Computed values

compound	space group	system	theory	remark	result
monoclinic HfO2	P21/c, No. 14	Co_i, charge +2, spin 1/2, about Ci symmetry, nucleus: O with 1 Co at 1.89 Å and 3 Hf at 2.15 to 2.22 Å, 1.89 Å from the atom with the most spin, mean of 2 alike	HSE06	-	¹⁷O A_iso 0.78 MHz; electron–nuclear dipolar coupling constant T for ¹⁷O (A∥ = A_iso + 2T) 2.00 MHz; quadrupolar coupling constant χ of oxygen-17 -3.68 MHz; η_EFG 0.76; integrated spin magnetization in the atom's Voronoi volume -0.018 electrons; spin-up minus spin-down p occupation in the atom's PAW sphere -0.017 electrons
α-quartz SiO2	P3221, No. 154	Sn_Si, charge -1, spin 1/2, about C1 symmetry, nucleus: O with 2 Si at 1.60 to 1.64 Å, 3.31 Å from the atom with the most spin	DD-PBE0 on HSE06 geometries	a lower, rearranged state exists	¹⁷O A_iso -15.9 MHz; electron–nuclear dipolar coupling constant T for ¹⁷O (A∥ = A_iso + 2T) -1.34 MHz; quadrupolar coupling constant χ of oxygen-17 -5.63 MHz; integrated spin magnetization in the atom's Voronoi volume 0.029 electrons